Simulation summary

Compound	Space group	System	Method	Remark	Result
GaN	-	lithium substitutional on gallium, M$_{tot}$ = 3 μ_B at q = +1, M$_{tot}$ = 2 μ_B at q = 0	HSE06	the same atoms are lower as another defect; the spin is unsure; such values missed their lab check	effective phonon energy (charge +1, along the +1/0 configuration coordinate) 32 meV; relaxation energy (charge 0, from the geometry of charge +1) 0.51 eV; Huang Rhys factor (charge 0, from the geometry of charge +1) 11; effective phonon energy (charge 0, along the +1/0 configuration coordinate) 39 meV; emission width at 0 K (electron capture at charge +1) 0.29 eV
TiSi$_{2}$	Fddd	vacancy-mediated migration of silver, on the Ti sublattice, in a pair with one Ti vacancy, cell setting with a < b < c	r2SCAN	this method missed its lab check; an upper bound	activation energy of diffusion at a fixed vacancy concentration 3.78 eV
perovskite SrTiO3 with 1 Zn for Ti and 2 Nb for Ti in 4 formula units	-	lowest arrangement found, stress-free, space group P1, pseudocubic axes a ≤ b ≤ c	PBEsol on r2SCAN+rVV10 geometries	this method missed its lab check	optical permittivity along a 5.29; optical permittivity along b 5.26; optical permittivity along c 5.24
Cu$_{2}$Al$_{3}$	P-3m1	aluminum self-interstitial	PBEsol	not checked against measurements	effective formation energy (stoichiometric crystal at 300 °C) 1.34 eV
bare RuAl(110)	-	N atom (bonded to 2 C and Si, and to Ru of the surface; one of 2 alike) of intact adsorbed SiMe2(NMe2)2, coverage 1.00 per nm²	r2SCAN on r2SCAN+rVV10 geometries	the hole is probably overscreened in this small cell	Bader charge of N (with the core hole, counting its charge) -1.30 e; adsorbate's gain of Bader electrons with the core hole (which overstates the charge transfer) 0.44
N on O's site in amorphous InGaZnO4	-	at an O site originally bonded to Ga at 1.93 Å, Zn at 1.95 Å, Ga at 1.97 Å	r2SCAN	a learned potential made the glass; not checked against measurements, and a related check on crystals missed; the RPA puts such levels lower in energy; one site in one model; includes a lasting rearrangement of the glass	transition level below conduction band (+1/-1) 0.45 eV
Si	-	interstitial hydrogen atom adjacent to substitutional antimony, lowest-energy configuration for each charge state	HSE06	-	change in formation energy at a hydrostatic volume change of -1.5% (charge 0) 122 meV; change in formation energy at a hydrostatic volume change of +1.5% (charge 0) -120 meV; change in formation energy at -2% biaxial strain in the (001) plane in the most favourable orientation (charge 0) 198 meV; change in formation energy at +2% biaxial strain in the (001) plane in the most favourable orientation (charge 0) -207 meV; change in formation energy at -1% strain under uniaxial stress along [110] in the most favourable orientation (charge 0) 40 meV; change in formation energy at +1% strain under uniaxial stress along [110] in the most favourable orientation (charge 0) -55 meV
WSi$_{2}$	I4/mmm	dissolved Sn, rich limits from the elemental reference phases or the onset of spontaneous vacancy formation, neglecting secondary compound phases	RPBE on r2SCAN geometries	the same calculation in r2SCAN missed its lab check; may not be converged with the cell's size; this route is in doubt	equilibrium activation energy of diffusion by Si vacancies, from its most stable site (W-rich) 1.68 eV; equilibrium activation energy of diffusion by Si vacancies, from its most stable site (Si-rich) 2.14 eV
neutral Mg atom interacting with a neutral P atom in vacuum	-	lowest-energy state found, with respect to the isolated atoms	scalar-relativistic PBE0	not checked against measurements	interaction energy (0.4 Å apart) 872.8 eV; interaction energy (0.45 Å apart) 673.1 eV; interaction energy (0.5 Å apart) 520.9 eV; interaction energy (0.6 Å apart) 294.8 eV; interaction energy (0.7 Å apart) 173.3 eV; interaction energy (0.8 Å apart) 107.6 eV
a-SiO$_{2}$ with a surface OH coverage of 4.1 per nm²	-	reaction [C2H2N3]* + Mo(CO)6 → [C2H2N3]Mo(CO)5* + CO at a full inhibitor layer of 1,2,4-triazole (bound by triazole + OH* → C2H2N3* + H2O; 3.4 per nm²), less one molecule per cell,, surface cell area 1.45 nm², p = 10 Pa	transition-state theory on r2SCAN+rVV10	not checked against measurements; from a constrained structure, not a true saddle; one patch of a glass that a learned potential made; the slab has a lower form; with estimated vibrations	log10 of the net rate per site in s⁻¹, ignoring competing reactions (150 °C) -9.7; log10 of the net rate per site in s⁻¹, ignoring competing reactions (250 °C) -7.9; log10 of the net rate per site in s⁻¹, ignoring competing reactions (350 °C) -6.7
Ru	P6$_{3}$/mmc	free-standing 1.71 nm thick (0001) film, slab of 8 atomic layers, ordered H adlayer (7.9 atoms/nm²) on the top surface	r2SCAN	this method missed its lab check on elements' work functions	work function (mean of the top and bottom faces) 5.03 eV
monoclinic CoSb2	P21/c	r2SCAN structure, axes b < a < c	HSE06 + Boltzmann transport with a constant mean free path	not checked against measurements	transverse orbital magnetoresistance Δρ/ρ (averaged over three axes, with field times mean free path at 100 T nm) 2.3 %; transverse orbital magnetoresistance Δρ/ρ (averaged over three axes, with field times mean free path at 1000 T nm) 110 %; longitudinal orbital magnetoresistance Δρ/ρ (averaged over three axes, with field times mean free path at 100 T nm) 0.83 %; longitudinal orbital magnetoresistance Δρ/ρ (averaged over three axes, with field times mean free path at 1000 T nm) 20 %